Computed values

| Crystal | Space group | Method | Remark | Energy of formation [eV per atom] | experiment |
|---|---|---|---|---|---|
| ordered Hg₀.₅Zn₀.₅Se | I-42d, No. 122 | MS-B86bl | doubtful: it includes the strain energy of another functional's geometry | -0.40 | - |
| SrMg₂O₃ | Immm, No. 71 | optB86b-vdW | - | -2.92 | - |
| RbLaSeTe | R3m, No. 160 | DFT-LDA | - | -1.62 | - |
| TlInS₂-II | R-3m, No. 166 | r2SCAN meta-GGA | - | -0.70 | - |
| Mg3ZnSe4 | Amm2 | DFT (PBEsol) | - | -1.06 | - |
| tetragonal perovskite SrHfO₃ | - | DFT (PBEsol) | - | -3.42 | SrHfO3 (monoclinic): formation enthalpy -1783.6 kJ/mol (298 K) |
| Mo₂C | P-3m1, No. 164 | LAK | - | -0.07 | Mo2C (β, hexagonal, P63/mmc): formation enthalpy -46 kJ/mol (298 K) |
| Sn₃Pt₂S₈Se₂ | P3m1, No. 156 | r²SCAN+rVV10+SOC | - | -0.52 | - |
| ordered Ba₀.₅Ca₀.₅MoO₄ | I-4, No. 82 | DFT (PBEsol) | - | -2.57 | - |
| Ti₁₀CdIn | C2/m, No. 12 | DFT (PBEsol) | - | -0.05 | - |
| Ga2Al2N3As | Cm | DFT-LDA | - | -0.71 | - |
| Al2S2Te | I41md | DFT (PBEsol) | - | -0.86 | - |